According to r2SCAN+rVV10, bis(ethylcyclopentadienyl)ruthenium adsorbed on a full inhibitor layer of butanoic acid (bound by nPrCOOH → C4H7O2* + ½ H2; 6.3 per nm²), less one molecule per cell, on clean Ru(0001) (lateral cell area: 1.57 nm²) has a min. d(H···H) between adsorbate and inhibitor of 2.19 Å, a height of the precursor's Ru relative to the undisturbed layer's topmost non-H atom of 3.1 Å and a net Bader charge of the adsorbed molecule of 0.00 e.